Simulation summary

KLaNb2O7 (Amm2) was studied in r2SCAN+rVV10, where its net moment equals 0.00 μB per atom.

Within r2SCAN+rVV10, Rb5AuI4 (I4/mmm) is found to have a net moment of 0.00 μB per atom.

Within r2SCAN+rVV10, Sc₃Ni₄Ge₄ (Immm) is found to have a net moment of 0.00 μB per atom.

Zn2Ni11O13 (Immm) was studied in r2SCAN+U, where its net moment equals 0.00 μB per atom.

CaAgAs (Pnma) was studied in r2SCAN, where its net moment equals 0.00 μB per atom.

Pd₅CuBi₂ (Pmma) was studied in r2SCAN, where its net moment equals 0.00 μB per atom.

Within r2SCAN, Co₆Si₂B (P6̄2m) is found to have a net moment of 0.00 μB per atom.

Ca₅In₂Sb₆ (Pbam) was studied in r2SCAN+rVV10, where its net moment equals 0.00 μB per atom.

Within r2SCAN, Y₃GaSe₂ (Immm) is found to have a net moment of 0.00 μB per atom.

Within r2SCAN, Y₈InS₄ (I4/m) is found to have a net moment of 0.00 μB per atom.

SrCaCoN₂ (C2/m) was studied in r2SCAN, where its net moment equals 0.00 μB per atom.

TaPt (Pmma) was studied in r2SCAN (remark: the magnetic order is undecided), where its net moment equals 0.00 μB per atom.

Within r2SCAN+U, NiIn₂GeO₆ (P2₁/c) is found to have a net moment of 0.00 μB per atom.

Within r2SCAN+U, BaFe₂O₄ (Cmc2₁) is found to have a net moment of 0.00 μB per atom.

Within r2SCAN, Mg₃NiSi₃ (C2/m) is found to have a net moment of 0.00 μB per atom.

Within HSE06, Hg₂BeTe₃ (Cmc2₁) is found to have a net moment of 0.00 μB per atom.